{"formula": "TiSn2PtSe8", "sg": "P1", "case": "neutral tin-on-selenium antisite (SnSe) (site 3 of 8), 24-atom supercell, referenced to the pure elements", "xc": "vdW-DF2", "remark": "doubtful: it includes the strain energy of another functional's geometry", "defect formation energy [eV]": 0.60}
{"formula": "CaMnRuSi2", "sg": "I-4m2", "case": "aluminum substitutional on silicon (AlSi), sublattice concentration 1/10", "xc": "r²SCAN", "lattice constant a [Å]": 4.013, "lattice constant c [Å]": 10.51, "mean distance from the doped site to its 5 nearest neighbours [Å]": 2.507, "change in volume per atom [%]": 1.232}
{"formula": "YMnPdSi2", "case": "(100)-oriented film, t ≈ 8 Å, outermost Mn atoms replaced with Re", "xc": "r²SCAN", "density of states within about 0.2 eV of the Fermi level [states/eV per atom]": 0.497, "spin polarisation near the Fermi level [%]": 6.97, "largest spin moment on one atom [μB]": 3.475}
{"formula": "Ca3Bi2Sb", "sg": "P63/mcm", "case": "(10-10) surface, 21.5 Å film", "xc": "GGA-PBEsol", "remark": "doubtful", "work function [eV]": 3.79}